DFT results

When a two-dimensional crystal of tungsten selenide WSe2 is calculated with rSCAN, the ionization potential (IP) is 5.37 eV.

When a sheet of InGaSe2 is calculated with HSE06@PBE (remark: doubtful), the ionization potential (IP) is 6.43 eV.

When a two-dimensional crystal of platinum selenide PtSe2 is calculated with PBE, the ionization potential (IP) is 5.72 eV.

We ran LDA on a two-dimensional crystal of GeBiSbS4 (remark: doubtful) and found that its ionization potential (IP) is 6.11 eV.

We ran r²SCAN on a two-dimensional crystal of Bi2SeTe2 and found that its ionization potential (IP) is 5.67 eV.

When a two-dimensional crystal of tungsten sulfide WS2 (+2% biaxial strain in its plane) is calculated with PBE, the ionization potential (IP) is 5.58 eV.

We ran HSE06@PBE on a two-dimensional crystal of indium bromide InBr and found that its ionization potential (IP) is 5.55 eV.

When a sheet of InGaTe2 is calculated with r2SCAN+rVV10 (remark: doubtful), the ionization potential (IP) is 5.62 eV.

We ran HSE06 on a two-dimensional crystal of ordered Sn0.5Ge0.5Te (+4% biaxial strain in its plane) (remark: doubtful) and found that its ionization potential (IP) is 4.62 eV.

When a two-dimensional crystal of tin lead selenide SnPbSe2 is calculated with PBE (remark: doubtful), the ionization potential (IP) is 4.09 eV.

When a two-dimensional crystal of GeTe is calculated with WC, the ionization potential (IP) is 4.19 eV.

We ran PBE on a sheet of Sn2S3Se (remark: doubtful) and found that its ionization potential (IP) is 6.49 eV.

When a two-dimensional crystal of indium telluride InTe (on the lattice of InSe) is calculated with PBEsol, the ionization potential (IP) is 4.78 eV.

When a two-dimensional crystal of ordered W0.5Mo0.5S2 (+1% biaxial strain in its plane) is calculated with LDA, the ionization potential (IP) is 6.09 eV.

We ran PBEsol on a two-dimensional crystal of Bi2GaSbTe6 and found that its ionization potential (IP) is 5.14 eV.

We ran HSE06 on a two-dimensional crystal of tungsten oxide WO2 and found that its ionization potential (IP) is 6.96 eV.